crystal & space group & system & method & remark & result \\
\hline
AgCuSb & F$\bar{4}$3m, No. 216 & -3% isotropic strain within the (001) plane & BEEF-vdW & - & average volume per atom 20 A^3/atom \\
SrCaAu$_{2}$P$_{2}$ & Imm2, No. 44 & - & PBEsol & - & heat of formation -0.9 eV per atom \\
In4GaP4Sb & Imm2 & at 1.5 GPa & GFN1-xTB (tight binding) & without LO-TO splitting & highest-frequency Γ mode without LO–TO splitting 364 1/cm \\
K$_{2}$Au$_{2}$Se$_{3}$S & Amm2, No. 38 & - & r2SCAN & - & computed minimum direct band gap 1.382 eV \\
InGa$_{2}$AlSb$_{4}$ & P$\bar{4}$2m, No. 111 & -1% isotropic strain within the (001) plane & HSE06 & - & perpendicular strain ε$_{⊥}$ along the (001) normal 0.899 % \\
VSe2 & R-3m & - & r2SCAN+D3(BJ) & without LO-TO splitting & highest-frequency Γ mode without LO–TO splitting 321 1/cm \\
La$_{2}$Ga$_{2}$Te$_{3}$Se & Pm, No. 6 & - & PBEsol & - & electron band mass 0.52 m_0 \\
Nb$_{6}$Cu$_{5}$Rh & C2/m, No. 12 & - & r2SCAN & - & average volume per atom 15 A^3/atom \\
Zn$_{2}$HgPI$_{3}$ & Pm, No. 6 & - & r2SCAN & without LO-TO splitting & highest-frequency Γ mode without LO–TO splitting 385 1/cm \\
copper gallium sulfide & P6$_{3}$/mmc, No. 194 & - & r2SCAN & - & heat of formation -0.5 eV per atom \\
Hf2SnSe6 & P-3m1 & +0.5% biaxial strain in the (0001) plane & PET-MAD-S 1.6+D3(BJ) (machine-learned potential) & - & minimum optical phonon frequency ω$_{min}$ at the Γ point (imaginary modes negative) 17.83 1/cm \\
AgIn$_{2}$PSe$_{2}$ & I$\bar{4}$m2, No. 119 & - & r2SCAN & doubtful & κ$_{L}$,c(300 K) 0.902 W/(m K) \\